Computed values

Calculations on ordered Mg₀.₇₅Hg₀.₂₅Te in P-43m with r2SCAN+rVV10 yield a volume of 33.7 Å³ per atom.